r²SCAN predicts that orthorhombic La-Pt-Zn compound La2Pt5Zn5 [Pmmm, #47] has a mean Bader basin volume V_Bader of La of 21.4 Å^3, a mean Bader basin volume V_Bader of Pt of 21.1 Å^3 and a mean Bader basin volume V_Bader of Zn of 13.9 Å^3.
r2SCAN+rVV10 gives rhombohedral Na4LaAc3Te8 (sodium lanthanum actinium telluride) [R-3m, #166] a mean Bader basin volume V_Bader of Na of 10.5 Å^3, a mean Bader basin volume V_Bader of La of 23.9 Å^3, a mean Bader basin volume V_Bader of Ac of 27.3 Å^3 and a mean Bader basin volume V_Bader of Te of 53.1 Å^3.